First-principles data

When the Σ17(530)[001] STGB in bcc Ta is calculated with RPBE (remark: not checked against measurements), the ideal work of separation is 3.42 J m⁻².

When the fcc Ir(111)/Si/fcc Ir(111) junction with 12.1 Si atoms per nm² (sequence given from the bottom, parallel close-packed rows, twinned leads) is calculated with RPBE (remark: the same calculation in r2SCAN missed its lab check; an idealized interface), the work of separation W_sep at the weakest plane is 2.98 J m⁻².

We ran HSE06 on the Σ3 [1-10] asymmetric tilt grain boundary joining the (110) and (114) planes in rocksalt MgO (remark: not checked against measurements) and found that its ideal work of separation is 1.92 J m⁻².

When the Σ3 (111)[1-10] symmetric tilt grain boundary in fcc Cu is calculated with PBEsol (remark: not checked against measurements), the ideal work of separation is 3.30 J m⁻².